{"formula": "zircon-type hafnium silicate", "case": "P-vacancy pair (P_Si–V_O), q = +1", "xc": "r2SCAN", "remark": "such values missed their lab check, which had only other elements; the frozen core may make Hf's shifts 10 to 20% too large", "initial-state ΔBE(Hf 4f) vs. defect-free crystal (single atom at r = 2.6 Å from defect center) [eV]": 0.42, "initial-state ΔBE(Hf 4f) vs. defect-free crystal (single atom at r = 2.8 Å from defect center) [eV]": 0.59, "initial-state ΔBE(Hf 4f) vs. defect-free crystal (single atom at r = 3.6 Å from defect center) [eV]": 0.30}
{"formula": "HfZrO4", "sg": "Pc", "case": "C on O's site next to La on Zr's site, polar orthorhombic phase, Hf and Zr in alternate (001) planes, charge -1, on the O site with 2 Hf at 2.13 to 2.25 Å and 2 Zr at 2.13 to 2.26 Å", "xc": "r2SCAN", "remark": "such values missed their lab check, which had only other elements", "initial-state ΔBE(Hf 4f) vs. defect-free crystal (single atom at r = 2.6 Å from defect center) [eV]": -0.84, "initial-state ΔBE(Zr 3d) vs. defect-free crystal (single atom at r = 2.6 Å from defect center) [eV]": -0.93, "initial-state ΔBE(Hf 4f) vs. defect-free crystal (single atom at r = 2.8 Å from defect center) [eV]": -0.34, "initial-state ΔBE(Hf 4f) vs. defect-free crystal (single atom at r = 4.9 Å from defect center) [eV]": 0.39}